DFT results

Within PBEsol, AgKNa2O2 (I4mm) is found to have a cell volume per atom of 18.2 A^3/atom.

Within PBEsol, ordered Hg0.5Zn0.5Se (P3m1) (ordered, space group P3m1, 38% unlike pairs) is found to have a cell volume per atom of 25.6 A^3/atom.